monoclinic Sr4SeSI4 in C2/m; Hartree-Fock (remark: doubtful: it includes the strain energy of another functional's geometry); formation energy referenced to the P-3m1 phases of Sr2SI2 and Sr2SeI2: 2.029 meV atom⁻¹